According to r2SCAN, MoNb2Ti3 (space group P21/m) has a rigidity modulus of 46 GPa and a Young's modulus of 126 GPa.
At the r2SCAN+U level, iron orthoniobate (FeNbO4) (space group I41md) shows a net magnetic moment μ of 0.00 μB/atom.
At the r2SCAN level, tungsten aluminum boride (WAlB) (space group Cmcm) shows a V/N of 11.5 Å³/atom.
In experiments on HfS2 (P-3m1), the band gap is 1.96 eV. According to QSGW with the vertex, 1T-HfS2 (space group P-3m1) has a fundamental gap from vertex-corrected quasiparticle self-consistent GW of 2.17 eV and a vertex-corrected QSGW direct band gap of 3.07 eV.
According to r2SCAN, SrB2S4 (space group R-3) has a K0 of 29 GPa.
According to r2SCAN, Ti5Mg2C3 (space group R-3m) has a calculated density of 3.73 g/cm3, a ΔE vs. competing phases of 32 meV atom⁻¹, a cohesive energy Ec of 5.61 eV per atom and a DOS(EF) of 0.48 per eV per atom.
At the r2SCANh level, rocksalt barium selenide shows a net magnetic moment μ of 0.00 μB/atom.
In experiments on CdTe0.2S0.8 (alloy, wurtzite, P63mc), the optical gap is 2.0 eV (film, direct allowed transition, optical transmission). According to HSE06+D3, ordered CdTe0.2S0.8 (space group I-4m2) has a theoretical minimum direct band gap of 1.49 eV, a bandgap calculated with spin–orbit coupling (SOC) of 1.27 eV, a calculated density of 5.20 g/cm3 and a ΔE vs. competing phases of 21 meV atom⁻¹.
At the r2SCAN level, GaCo4Fe3 (space group P4/mmm) shows a K0 of 205 GPa.
According to r2SCAN, AlTaFe2 (space group P4/mmm) has a calculated density of 10.07 g/cm3, a ΔE vs. competing phases of 98 meV atom⁻¹, a cohesive energy Ec of 5.41 eV per atom and a DOS(EF) of 0.19 per eV per atom.
At the AFQMC on cohesion (with the RPA's size correction) level, AlSr3N3 (space group P63/m) shows an atomisation energy per atom calculated with AFQMC of 4.24 eV per atom and a proportion of the cohesion energy arising from correlation effects of 48.2 %.
At the r2SCAN level, Mg2TiO4 (space group P4322) shows a V/N of 10.7 Å³/atom.
According to r2SCAN+rVV10, BaCaBiF7 (space group P21/c) has a V/N of 15.0 Å³/atom.
As measured, BaCl2 (Pnma) has a density of 3.9 g/cm³ (298 K) and a cohesive energy of 4.42 eV per atom (heats of formation). According to r2SCAN, cotunnite-type barium chloride has a calculated density of 3.89 g/cm3, a ΔE vs. competing phases of -2876 meV atom⁻¹ and a cohesive energy Ec of 4.49 eV per atom.
At the r2SCAN+DMFT at 600 K with a fixed double counting, paramagnetic level, Al9Co2 (space group P21/c) shows a paramagnetic DMFT band gap of 0.0 eV, a ratio of the DMFT effective mass to the band mass of 1.07, a DMFT instantaneous local magnetic moment of 1.251 μB and a DMFT persistent local moment of 0.04 μB.
At the r2SCAN level, Hg4Mg6Ba (space group P-6m2) shows a net magnetic moment μ of 0.00 μB/atom.
At the HSE06 level, TlKSe3 (space group P21/c) shows a theoretical minimum direct band gap of 1.51 eV and a bandgap calculated with spin–orbit coupling (SOC) of 1.47 eV.
At the LAK level, Be2SrP2 (space group P-3m1) shows a net magnetic moment μ of 0.00 μB/atom.
At the HSE06 level, B18H16S2 (space group P21/c) shows a theoretical Eg of 5.22 eV.
At the r2SCAN level, Ga5Pt2La (space group Immm) shows a rigidity modulus of 44.6 GPa and a Young's modulus of 117 GPa.
According to r2SCAN+U, VCrO3 (space group R3c) has a theoretical Eg of 1.54 eV.
According to r2SCAN+U+rVV10, CaCo4Te4O12Cl2 (space group C2/c) has a rigidity modulus of 22 GPa and a Young's modulus of 56 GPa.
According to r2SCAN, TiGeSi (space group Cmcm) has a heat of formation of -0.45 eV per atom.
At the UppASD on a fit to orders in HSE06 level, Fe2Sr3O5 (space group Immm) (remark: near the ordering temperature) shows a frequency at the top of the magnon spectrum at room temperature of 10.5 THz.